DFT results

- Cu₂HgO₄ (I4₁/amd): SevenNet-0 (machine-learned potential) lowest optical phonon at the zone centre (negative if imaginary) 41.62 cm⁻¹
- TaW (Cmmm): DFT-PBEsol lowest optical phonon at the zone centre (negative if imaginary) 140.2 cm⁻¹
- ordered SrZr₀.₅Ti₀.₅O₃ (I4/m): DFT-PBEsol lowest optical phonon at the zone centre (negative if imaginary) -31.85 cm⁻¹, mean electronic relative permittivity 5.389, long-wavelength refractive index (mean over directions) 2.321, birefringence (extraordinary less ordinary index) 0.019
- TiMo (Cmmm), -0.5% uniaxial strain along [010]: DFT-PBE lowest optical phonon at the zone centre (negative if imaginary) 166.2 cm⁻¹
- ordered InAs₀.₅Sb₀.₅ (P4̄m2): PET-MAD-S 1.6 (machine-learned potential) lowest optical phonon at the zone centre (negative if imaginary) 49.37 cm⁻¹
- GeSi3 (C2/m), at 3 GPa: GFN1-xTB (tight binding) lowest optical phonon at the zone centre (negative if imaginary) 71.56 cm⁻¹
- TiPtSi (Pnma), -1.5% equibiaxial strain in (001): PET-MAD-S 1.6 (machine-learned potential) lowest optical phonon at the zone centre (negative if imaginary) 75.19 cm⁻¹
- dhcp aluminium: DFT-PBEsol lowest optical phonon at the zone centre (negative if imaginary) 82.04 cm⁻¹
- Gd₂NClI₂ (P4̄m2): SevenNet-l3i5 (machine-learned potential) lowest optical phonon at the zone centre (negative if imaginary) -180.6 cm⁻¹
- ordered Rb₀.₅Na₀.₅F (R3̄m): DFT-PBE lowest optical phonon at the zone centre (negative if imaginary) 95.23 cm⁻¹, mean electronic relative permittivity 2.030, long-wavelength refractive index (mean over directions) 1.425, birefringence (extraordinary less ordinary index) -0.002
- MnNiC₂O₆ (R3̄): PET-OMat-S (machine-learned potential) lowest optical phonon at the zone centre (negative if imaginary) 174.6 cm⁻¹
- w-boron nitride, +3.38% shear, axes [11̄00] and [112̄0]: PET-OMAD-S (machine-learned potential) lowest optical phonon at the zone centre (negative if imaginary) 441.8 cm⁻¹
- LiAuO (I4/mmm), lattice fixed to that of LiAgO: DFT-PBE lowest optical phonon at the zone centre (negative if imaginary) 54.12 cm⁻¹
- YAlO3 (Imma): DFT (LDA) lowest optical phonon at the zone centre (negative if imaginary) 123.4 cm⁻¹
- TiSiC₂ (R3m), uniaxial strain ε = +0.8% along [0001]: r2SCAN+D3(BJ)-ATM lowest optical phonon at the zone centre (negative if imaginary) 178.2 cm⁻¹
- AuGeN (P6₃mc): PET-OMat-S (machine-learned potential) (remark: doubtful: it relaxed to a cell whose proportions differ from the given one's by over 8%) lowest optical phonon at the zone centre (negative if imaginary) -39.48 cm⁻¹